DFT results

ceria (cerium dioxide) (space group Fm-3m, No. 225); GGA-PBE; highest phonon at Γ with LO-TO splitting 509 cm⁻¹; LO phonon at Γ 509 cm⁻¹ [expt.: zone-centre LO phonon = 597 cm⁻¹ (fluorite)]
uranium ruthenium silicide (URu2Si2) (space group I4/mmm, No. 139); MS2 (remark: the same as without the splitting, since it is a metal in MS2); highest phonon at Γ with LO-TO splitting 463 cm⁻¹
fluorite-type strontium fluoride; r²SCAN; highest phonon at Γ with LO-TO splitting 386 cm⁻¹; LO phonon at Γ 386 cm⁻¹ [expt.: zone-centre LO phonon = 389 cm⁻¹]
SrBi2Nb2O9 (space group Cmc21); r2SCAN0; highest phonon at Γ with LO-TO splitting 930 cm⁻¹